First-principles data

[r²SCAN] interstitial H near the HfO2/Ga-terminated GaAs(001) interface, 4.4 Å into the amorphous HfO2 from interface 2, the lower cation-terminated (001) face of GaAs against HfO2, bonded to 1 O at charge +1, bonded to 2 Hf at charge -1 (remark: one site in one model; one charge is only metastable; includes a wider rearrangement of the stack; the same calculation in HSE06 missed its lab check): +1/-1 trap level above the GaAs valence band edge = 1.39 eV
[HISS] a regular As-As bond with added 2 F near the interface of Al2O3 on As-terminated GaAs(001), 1.0 Å into the GaAs from interface 1, the upper As-terminated (001) face of GaAs against Al2O3 (remark: one site in one model; a metastable level in HSE06; the passivant doesn't stay bonded at the defect; the defect moves or rebonds away from this site; the same calculation in HSE06 missed its lab check): 0/-1 trap level above the GaAs valence band edge = 0.60 eV